{"formula": "SnBr2", "sg": "Pnma", "xc": "HSE06", "electronic permittivity": 5.27, "refractive index": 2.30, "birefringence": 0.210, "reflectance below the gap": 0.155, "electronic polarisability [Å³ per formula unit]": 13.1}